CoPt2Ni4, (100) film, about 8 Å thick (on the ordered crystal's own axes), with Au for the outermost Pt by r2SCAN (remark: doubtful: the cell isn't fully relaxed) -> magnetic moment 0.79 μB per atom
Fe2NiW (100) surface (I-4m2), film thickness 7.2 Å by r2SCAN+rVV10 -> magnetic moment 1.09 μB per atom